{"formula": "ZnMoO4", "sg": "C2/c", "xc": "DFT-HSE06", "calculated smallest direct gap [eV]": 4.218, "hole mass (harmonic mean over directions) [m_e]": 1.439, "measured": "ZnMoO4 (wolframite, P2/c): band gap 3.22 eV"}
{"formula": "Sr6AsP2At3", "sg": "C2/m", "case": "+1% uniaxial strain along [100]", "xc": "vdW-DF2", "calculated smallest direct gap [eV]": 1.539}
{"formula": "LaFCl2", "sg": "No. 194", "case": "(0001)-plane biaxial strain: +1.6%", "xc": "DFT-r2SCAN", "calculated smallest direct gap [eV]": 5.164}
{"formula": "Hg4STe3", "sg": "No. 215", "case": "(001)-plane biaxial strain: -1.5%", "xc": "SOGGA11-X", "calculated smallest direct gap [eV]": 1.303}